Q: What does r2SCAN+rVV10 give for the reaction O-H* + ZrCp(NMe2)3 → O-Zr(C5H5)(NMe2)2* + HNMe2 (ZrCp(NMe2)3 = (cyclopentadienyl)tris(dimethylamido)zirconium) at a full inhibitor layer of (dimethylamino)trimethylsilane (bound by SiMe3(NMe2) + H* → SiC3H9* + C2H7N; 2.5 per nm²) on amorphous HfO2 with 6.7 OH per nm² (1.19 nm² cell) (remark: not checked against measurements; a surface atom is drawn up, over an unknown barrier; one patch of a glass that a learned potential made; other bonds change too)?
A: The ΔEr for non-interacting reactants going to non-interacting products is 0.31 eV.